DFT results

According to rev-vdW-DF2, adsorbed atomic cobalt on Co/Si-terminated CoSi₂(110) (supercell area of 1.21 nm²) (remark: not checked against measurements; lies above a mixture of thinner and denser layers in rev-vdW-DF2) has a mean formation energy per adsorbate under Co-rich conditions (μ_Co of the bulk solid) at 7.4 nm⁻² of -0.29 eV and a mean formation energy per adsorbate under Co-rich conditions (μ_Co of the bulk solid) at 12.4 nm⁻² of 0.14 eV.
At the rev-vdW-DF2 level, OH-covered Mo(321) (supercell area of 1.11 nm²) shows an adlayer formation energy per adsorbate at 0.9/nm², with gaseous H₂O and H₂ as reference states of -1.81 eV, an adlayer formation energy per adsorbate at 3.6/nm², with gaseous H₂O and H₂ as reference states of -1.79 eV, an adlayer formation energy per adsorbate at 5.4/nm², with gaseous H₂O and H₂ as reference states of -1.74 eV, an adlayer formation energy per adsorbate at 7.2/nm², with gaseous H₂O and H₂ as reference states of -1.63 eV, an adlayer formation energy per adsorbate at 9.0/nm², with gaseous H₂O and H₂ as reference states of -1.54 eV and an adlayer formation energy per adsorbate at 10.8/nm², with gaseous H₂O and H₂ as reference states of -1.44 eV.
At the RPBE//rev-vdW-DF2 level, an adlayer of CN on Si-terminated HfSi(210) (axes b < c < a) (1.07 nm² cell) (remark: not checked against measurements; the surface itself rearranges; at best metastable in rev-vdW-DF2) shows a mean formation energy per adsorbate at 9.4 per nm², referenced to CH₄(g), NH₃(g) and H₂(g) of 3.19 eV.
According to rev-vdW-DF2, an atomic Co adlayer on cobalt (0001) (supercell area of 0.85 nm²) (remark: not checked against measurements; lies above a mixture of thinner and denser layers in rev-vdW-DF2) has a mean formation energy per adsorbate under Co-rich conditions (μ_Co of the bulk solid) at 4.7 nm⁻² of 0.74 eV, a mean formation energy per adsorbate under Co-rich conditions (μ_Co of the bulk solid) at 7.1 nm⁻² of 0.60 eV, a mean formation energy per adsorbate under Co-rich conditions (μ_Co of the bulk solid) at 9.4 nm⁻² of 0.47 eV, a mean formation energy per adsorbate under Co-rich conditions (μ_Co of the bulk solid) at 11.8 nm⁻² of 0.40 eV, a mean formation energy per adsorbate under Co-rich conditions (μ_Co of the bulk solid) at 14.1 nm⁻² of 0.27 eV and a mean formation energy per adsorbate under Co-rich conditions (μ_Co of the bulk solid) at 16.5 nm⁻² of 0.17 eV.
At the r2SCAN+rVV10//rev-vdW-DF2 level, an adlayer of acac on Ni(111) (1.32 nm² cell, acac: acetylacetonate) (remark: not checked against measurements; its magnetic state may differ from rev-vdW-DF2's) shows a mean formation energy per adsorbate at 2.3 per nm², referenced to CH₄(g), H₂O(g) and H₂(g) of 4.50 eV, a mean formation energy per adsorbate at 3.0 per nm², referenced to CH₄(g), H₂O(g) and H₂(g) of 4.74 eV, a mean formation energy per adsorbate at 3.8 per nm², referenced to CH₄(g), H₂O(g) and H₂(g) of 5.07 eV and a mean formation energy per adsorbate at 4.5 per nm², referenced to CH₄(g), H₂O(g) and H₂(g) of 5.33 eV.
According to optB88-vdW//rev-vdW-DF2, an adlayer of dmap on Al/Ni-terminated NiAl(110) (1.64 nm² cell, dmap: 1-dimethylamino-2-propoxide) (remark: not checked against measurements; the surface itself rearranges; at best metastable in rev-vdW-DF2; a forced packing, past saturation) has an integral formation energy per adsorbate at 4.9 nm⁻² coverage, vs. CH₄(g), H₂O(g), NH₃(g) and H₂(g) of 3.95 eV.
At the rev-vdW-DF2 level, an adsorbate layer of N(CH₃)₂ on Al₃Ta(110) with Al termination (supercell area of 1.4 nm²) (remark: not checked against measurements) shows a mean formation energy per adsorbate at 0.7 per nm², referenced to CH₄(g), NH₃(g) and H₂(g) of 0.61 eV, a mean formation energy per adsorbate at 1.4 per nm², referenced to CH₄(g), NH₃(g) and H₂(g) of 0.63 eV, a mean formation energy per adsorbate at 2.2 per nm², referenced to CH₄(g), NH₃(g) and H₂(g) of 0.69 eV, a mean formation energy per adsorbate at 2.9 per nm², referenced to CH₄(g), NH₃(g) and H₂(g) of 0.73 eV, a mean formation energy per adsorbate at 3.6 per nm², referenced to CH₄(g), NH₃(g) and H₂(g) of 0.79 eV and a mean formation energy per adsorbate at 4.3 per nm², referenced to CH₄(g), NH₃(g) and H₂(g) of 0.87 eV.
At the optB88-vdW//rev-vdW-DF2 level, an adlayer of atomic I on Ni/Si-terminated NiSi(111) (1.16 nm² cell) (remark: not checked against measurements) shows a mean energy of formation per adsorbate from I2(g) at 0.9 per nm² of -1.70 eV, a mean energy of formation per adsorbate from I2(g) at 1.7 per nm² of -1.71 eV, a mean energy of formation per adsorbate from I2(g) at 2.6 per nm² of -1.71 eV, a mean energy of formation per adsorbate from I2(g) at 3.5 per nm² of -1.56 eV, a mean energy of formation per adsorbate from I2(g) at 4.3 per nm² of -1.49 eV and a mean energy of formation per adsorbate from I2(g) at 5.2 per nm² of -1.43 eV.
According to r2SCAN+rVV10//rev-vdW-DF2, the (CH₃)₃CN(ads) layer on MoSi₂(110) (tetragonal phase, Mo/Si-term.) (supercell area of 1.61 nm²) (remark: not checked against measurements) has a mean formation energy per adsorbate at 0.6 per nm², referenced to CH₄(g), NH₃(g) and H₂(g) of 1.49 eV, a mean formation energy per adsorbate at 1.2 per nm², referenced to CH₄(g), NH₃(g) and H₂(g) of 1.54 eV, a mean formation energy per adsorbate at 1.9 per nm², referenced to CH₄(g), NH₃(g) and H₂(g) of 1.59 eV, a mean formation energy per adsorbate at 2.5 per nm², referenced to CH₄(g), NH₃(g) and H₂(g) of 1.79 eV and a mean formation energy per adsorbate at 3.1 per nm², referenced to CH₄(g), NH₃(g) and H₂(g) of 2.02 eV.
According to r2SCAN+rVV10//rev-vdW-DF2, an adlayer of CHC on Al-terminated θ-CuAl2(001) (1.46 nm² cell) (remark: not checked against measurements; the surface itself rearranges; lies above a mixture of thinner and denser layers in rev-vdW-DF2) has an adlayer formation energy per adsorbate at 4.1/nm², with gaseous CH₄ and H₂ as reference states of 3.64 eV.
At the optB88-vdW//rev-vdW-DF2 level, Al-terminated Al₃Ti(110) with an adlayer of F atoms (supercell area of 1.4 nm²) (remark: not checked against measurements; lies above a mixture of thinner and denser layers in rev-vdW-DF2) shows a mean energy of formation per adsorbate from F₂(g) at 2.1 per nm² of -4.35 eV and a mean energy of formation per adsorbate from F₂(g) at 4.3 per nm² of -4.36 eV.
According to optB88-vdW//rev-vdW-DF2, an adlayer of WCp on W(110) (supercell area of 1.78 nm²) (remark: not checked against measurements) has an E_f per adsorbate at 5.1 nm⁻² (average, referenced to W(s), CH₄(g) and H₂(g)) of 5.35 eV.
According to r2SCAN+rVV10//rev-vdW-DF2, an adlayer of RuCp on Ru(0001) (supercell area of 1.59 nm²) (remark: not checked against measurements) has an E_f per adsorbate at 0.6 nm⁻² (average, referenced to Ru(s), CH₄(g) and H₂(g)) of 5.45 eV, an E_f per adsorbate at 1.3 nm⁻² (average, referenced to Ru(s), CH₄(g) and H₂(g)) of 5.50 eV, an E_f per adsorbate at 1.9 nm⁻² (average, referenced to Ru(s), CH₄(g) and H₂(g)) of 5.50 eV, an E_f per adsorbate at 2.5 nm⁻² (average, referenced to Ru(s), CH₄(g) and H₂(g)) of 5.52 eV, an E_f per adsorbate at 3.1 nm⁻² (average, referenced to Ru(s), CH₄(g) and H₂(g)) of 5.65 eV and an E_f per adsorbate at 3.8 nm⁻² (average, referenced to Ru(s), CH₄(g) and H₂(g)) of 5.70 eV.
At the r2SCAN+rVV10//rev-vdW-DF2 level, N/C54-TiSi₂(131) (atomic adlayer, Si/Ti-terminated surface, a < b < c) (supercell area of 1.11 nm²) (remark: not checked against measurements) shows a mean energy of formation per adsorbate from N₂(g) at 0.9 per nm² of -1.74 eV and a mean energy of formation per adsorbate from N₂(g) at 3.6 per nm² of -1.55 eV.
At the rev-vdW-DF2 level, an adlayer of atomic N on Rh(211) (1.07 nm² cell) (remark: the surface itself rearranges; lies above a mixture of thinner and denser layers in rev-vdW-DF2) shows a mean energy of formation per adsorbate from N₂(g) at 11.2 per nm² of 0.17 eV.
According to rev-vdW-DF2, an adlayer of RuCp on Al-terminated RuAl(100) (1.07 nm² cell) (remark: not checked against measurements) has an E_f per adsorbate at 0.9 nm⁻² (average, referenced to Ru(s), CH₄(g) and H₂(g)) of 4.78 eV, an E_f per adsorbate at 1.9 nm⁻² (average, referenced to Ru(s), CH₄(g) and H₂(g)) of 4.72 eV, an E_f per adsorbate at 2.8 nm⁻² (average, referenced to Ru(s), CH₄(g) and H₂(g)) of 4.71 eV and an E_f per adsorbate at 3.7 nm⁻² (average, referenced to Ru(s), CH₄(g) and H₂(g)) of 5.03 eV.
According to rev-vdW-DF2, SiF/PtSi(011), Si-terminated (axes b < a < c) (supercell area of 1.58 nm²) (remark: not checked against measurements) has a mean formation energy per adsorbate at 0.6 per nm², referenced to HF(g), SiH₄(g) and H₂(g) of -1.48 eV, a mean formation energy per adsorbate at 2.5 per nm², referenced to HF(g), SiH₄(g) and H₂(g) of -1.60 eV, a mean formation energy per adsorbate at 7.6 per nm², referenced to HF(g), SiH₄(g) and H₂(g) of -1.55 eV, a mean formation energy per adsorbate at 10.1 per nm², referenced to HF(g), SiH₄(g) and H₂(g) of -1.45 eV, a mean formation energy per adsorbate at 11.4 per nm², referenced to HF(g), SiH₄(g) and H₂(g) of -1.30 eV and a mean formation energy per adsorbate at 12.0 per nm², referenced to HF(g), SiH₄(g) and H₂(g) of -1.22 eV.
According to RPBE//rev-vdW-DF2, Al(CH₃)* on Al/Co-terminated CoAl(110) (supercell area of 0.91 nm²) (remark: not checked against measurements) has an E_f per adsorbate at 1.1 nm⁻² (average, referenced to Al(s), CH₄(g) and H₂(g)) of -0.63 eV, an E_f per adsorbate at 2.2 nm⁻² (average, referenced to Al(s), CH₄(g) and H₂(g)) of -0.65 eV, an E_f per adsorbate at 3.3 nm⁻² (average, referenced to Al(s), CH₄(g) and H₂(g)) of -0.63 eV, an E_f per adsorbate at 4.4 nm⁻² (average, referenced to Al(s), CH₄(g) and H₂(g)) of -0.64 eV, an E_f per adsorbate at 6.6 nm⁻² (average, referenced to Al(s), CH₄(g) and H₂(g)) of -0.54 eV and an E_f per adsorbate at 7.7 nm⁻² (average, referenced to Al(s), CH₄(g) and H₂(g)) of -0.38 eV.
According to optB88-vdW//rev-vdW-DF2, Si-terminated Mo₃Si(110) with an adlayer of O atoms (supercell area of 1.35 nm²) (remark: not checked against measurements; lies above a mixture of thinner and denser layers in rev-vdW-DF2) has a mean energy of formation per adsorbate from O₂(g) at 3.0 per nm² of -3.27 eV, a mean energy of formation per adsorbate from O₂(g) at 5.9 per nm² of -3.30 eV and a mean energy of formation per adsorbate from O₂(g) at 8.9 per nm² of -3.29 eV.
According to r2SCAN+rVV10//rev-vdW-DF2, Al(CH₃)* on Al/Rh-terminated RhAl(110) (supercell area of 1.01 nm²) (remark: not checked against measurements; at best metastable in rev-vdW-DF2) has an E_f per adsorbate at 9.9 nm⁻² (average, referenced to Al(s), CH₄(g) and H₂(g)) of -0.29 eV.
According to rev-vdW-DF2, iridium (111) substrate carrying an adsorbed layer of atomic phosphorus (supercell area of 1.03 nm²) (remark: the surface itself rearranges; at best metastable in rev-vdW-DF2) has an adlayer formation energy per adsorbate at 16.5/nm², with gaseous PH₃ and H₂ as reference states of -0.91 eV.
According to r2SCAN+rVV10//rev-vdW-DF2, an adsorbate layer of (CH₃)₃CN on Mo₅Si₃(110) with Si termination (supercell area of 1.68 nm²) (remark: not checked against measurements; the surface itself rearranges; at best metastable in rev-vdW-DF2; a forced packing, past saturation) has a mean formation energy per adsorbate at 5.4 per nm², referenced to CH₄(g), NH₃(g) and H₂(g) of 3.84 eV.
According to optB88-vdW//rev-vdW-DF2, CN* on Hf/N-terminated HfN(100) (supercell area of 1.03 nm²) (remark: not checked against measurements) has a mean formation energy per adsorbate at 8.8 per nm², referenced to CH₄(g), NH₃(g) and H₂(g) of 1.90 eV and a mean formation energy per adsorbate at 11.7 per nm², referenced to CH₄(g), NH₃(g) and H₂(g) of 2.46 eV.
At the rev-vdW-DF2 level, Cp/Si-terminated TaSi₂(101̄2) (supercell area of 2.04 nm²) (remark: not checked against measurements; a forced packing, past saturation) shows an adlayer formation energy per adsorbate at 5.9/nm², with gaseous CH₄ and H₂ as reference states of 6.33 eV.
At the r2SCAN+rVV10//rev-vdW-DF2 level, an adlayer of Al(CH3) on Al/Sc-terminated Al3Sc(111) (1.16 nm² cell) (remark: not checked against measurements; at best metastable in rev-vdW-DF2; a forced packing, past saturation) shows an E_f per adsorbate at 11.2 nm⁻² (average, referenced to Al(s), CH₄(g) and H₂(g)) of 0.71 eV.
According to optB88-vdW//rev-vdW-DF2, platinum (111) substrate carrying an adsorbed layer of atomic chlorine (supercell area of 1.29 nm²) has a mean energy of formation per adsorbate from Cl₂(g) at 10.1 per nm² of -1.05 eV, a mean energy of formation per adsorbate from Cl₂(g) at 10.9 per nm² of -0.96 eV and a mean energy of formation per adsorbate from Cl₂(g) at 14.8 per nm² of -0.47 eV.
At the r2SCAN+rVV10//rev-vdW-DF2 level, an adlayer of TiCp on N/Ti-terminated TiN(100) (1.34 nm² cell) (remark: not checked against measurements; at best metastable in rev-vdW-DF2) shows an E_f per adsorbate at 4.5 nm⁻² (average, referenced to Ti(s), CH₄(g) and H₂(g)) of 5.19 eV.
At the optB88-vdW//rev-vdW-DF2 level, the OH adlayer on the Sc/Si-terminated ScSi(010) surface (c < a < b) (supercell area of 1.16 nm²) (remark: not checked against measurements; the surface itself rearranges) shows an adlayer formation energy per adsorbate at 6.9/nm², with gaseous H₂O and H₂ as reference states of -1.77 eV, an adlayer formation energy per adsorbate at 8.6/nm², with gaseous H₂O and H₂ as reference states of -1.75 eV, an adlayer formation energy per adsorbate at 10.3/nm², with gaseous H₂O and H₂ as reference states of -1.72 eV, an adlayer formation energy per adsorbate at 12.0/nm², with gaseous H₂O and H₂ as reference states of -1.65 eV and an adlayer formation energy per adsorbate at 13.8/nm², with gaseous H₂O and H₂ as reference states of -1.60 eV.
At the RPBE//rev-vdW-DF2 level, an adlayer of Cp on Al-terminated γ-TiAl(110) (supercell area of 1.37 nm²) (remark: not checked against measurements) shows an adlayer formation energy per adsorbate at 0.7/nm², with gaseous CH₄ and H₂ as reference states of 6.55 eV, an adlayer formation energy per adsorbate at 1.5/nm², with gaseous CH₄ and H₂ as reference states of 6.56 eV, an adlayer formation energy per adsorbate at 2.2/nm², with gaseous CH₄ and H₂ as reference states of 6.71 eV, an adlayer formation energy per adsorbate at 2.9/nm², with gaseous CH₄ and H₂ as reference states of 6.79 eV and an adlayer formation energy per adsorbate at 3.7/nm², with gaseous CH₄ and H₂ as reference states of 7.02 eV.
At the r2SCAN+rVV10//rev-vdW-DF2 level, an adlayer of CN on Cu(111) (0.9 nm² cell) (remark: the surface itself rearranges; at best metastable in rev-vdW-DF2) shows a mean formation energy per adsorbate at 6.7 per nm², referenced to CH₄(g), NH₃(g) and H₂(g) of 3.02 eV.
According to rev-vdW-DF2, an adlayer of OH on Si-terminated TiSi(210) (axes b < c < a) (0.97 nm² cell) (remark: not checked against measurements) has an adlayer formation energy per adsorbate at 1.0/nm², with gaseous H₂O and H₂ as reference states of -0.97 eV, an adlayer formation energy per adsorbate at 4.1/nm², with gaseous H₂O and H₂ as reference states of -0.98 eV and an adlayer formation energy per adsorbate at 6.2/nm², with gaseous H₂O and H₂ as reference states of -0.96 eV.
At the r2SCAN+rVV10//rev-vdW-DF2 level, an adlayer of IrCp on Si-terminated IrSi(011) (axes b < a < c) (1.57 nm² cell) (remark: not checked against measurements) shows an E_f per adsorbate at 4.4 nm⁻² (average, referenced to Ir(s), CH₄(g) and H₂(g)) of 6.17 eV.